{"compound": "Li2TiMoO6", "space_group": "P4/mmm", "system": "at 20 GPa", "method": "PBE", "theoretical E_gap [eV]": 0.00}
{"compound": "CuPb4Se4S4", "space_group": "R3m, No. 160", "method": "PET-MAD-S 1.6 (machine-learned potential)", "c44 [GPa]": 13.85}
{"compound": "PtPdAu2", "space_group": "P2/m, No. 10", "system": "uniaxial [100] strain of +1.5%", "method": "PBEsol", "longest Pd bond length in the first coordination shell [Å]": 2.845, "average lateral strain [%]": -0.530}
{"compound": "Ni2PAs", "space_group": "P-6m2", "system": "+1% biaxial strain in the (0001) plane", "method": "PBEsol", "remark": "without LO-TO splitting", "highest phonon wavenumber at q = 0 (without LO–TO splitting) [cm^-1]": 321}
{"compound": "Na2CaOF2", "space_group": "P4/mmm", "system": "+1% uniaxial strain along [001], other dimensions held", "method": "HSE06@PBE", "theoretical E_gap [eV]": 3.78}
{"compound": "Al3P2As", "space_group": "P3m1", "method": "r2SCAN", "me* [mₑ]": 0.32}
{"compound": "NaScHf2O6", "space_group": "I-42m", "method": "BLYP", "remark": "doubtful", "me* [mₑ]": 1.91}
{"compound": "SrSi2", "space_group": "P-3m1, No. 164", "method": "PBE", "bulk modulus K [GPa]": 55, "measured": "SrSi2 (SrSi2 type, P4332): bulk modulus = 50.3 GPa"}
{"compound": "ordered LuSi0.5Ge0.5", "space_group": "Pmn2_1, No. 31", "method": "LDA", "volume per atom [Å³ per atom]": 19.5}
{"compound": "V7Cr3Si6", "space_group": "P-62m, No. 189", "method": "PBE", "ΔHf [eV/atom]": -0.42}
{"compound": "Ba2La2MnO6", "space_group": "I4/mmm, No. 139", "system": "uniaxial [110] strain of -1.5%", "method": "PBEsol", "remark": "doubtful", "average DOS within approximately ±0.4 eV of the Fermi level [states/eV per atom]": 0.205, "spin polarization P close to the Fermi level [%]": -38.93}
{"compound": "Cd3Ga2O6", "space_group": "R3m", "method": "mBJ", "hole conductivity effective mass (directional harmonic mean) [mₑ]": 2.133}
{"compound": "SrAl2B2O7", "space_group": "R32, No. 155", "system": "using the BaAl2B2O7 cell parameters", "method": "LDA", "me* [mₑ]": 0.53}
{"compound": "TiRu3O8", "space_group": "P2/m, No. 10", "method": "HSE06", "theoretical E_gap [eV]": 0.00}
{"compound": "ordered Hf0.25Zr0.75Se2", "space_group": "Pmmm, No. 47", "method": "PBE", "ΔHf [eV/atom]": -1.01}
{"compound": "NbWSi4", "space_group": "P21/m", "system": "+2.4% biaxial strain in the (001) plane, other dimensions held", "method": "MACE-MPA-0 (machine-learned potential)", "E_strained − E_unstrained [meV atom⁻¹]": 27.74, "mean in-plane stress (negative in compression) [GPa]": 12.15}